Within PBEsol, Ti5VCN5 (space group P3m1) is found to have a bulk modulus K of 301 GPa.

HfZr4S3Se7 (space group P3m1) (uniaxially strained by +1% along [11-20]) was studied in r²SCAN+D3(BJ) (remark: without LO-TO splitting), where its highest optical phonon frequency at Γ equals 321 cm-1.

Within LDA, CaBi2S4 (space group C2/m) is found to have a calculated bandgap of 1.2 eV.

Within HSE06, MgZrCu (space group P4/nmm) is found to have an average DOS within approximately ±0.2 eV of the Fermi level of 0.305 states/eV per atom.

Ag5Sn (space group R32) was studied in optB88-vdW, where its calculated bandgap equals 0.0 eV.

Within r²SCAN, Sc3HfZr2Ni6 (space group C2/m) (-1% (001) biaxial strain) is found to have an a of 8.943 Å, a length of lattice vector b of 6.235 Å, a c lattice constant of 7.175 Å, a crystal density of 7.446 g cm⁻³, an avg. NN distance rNN of 2.662 Å and a minimum distance from Hf to its nearest neighbors of 2.664 Å.

Within rVV10, HfMoS3Te (space group P3m1) (at p = 4 GPa) (remark: without LO-TO splitting) is found to have a highest optical phonon frequency at Γ of 422 cm-1.

Within rVV10, ScGeSe3 (space group Cmc2_1) is found to have a volume of 25 Å3/atom.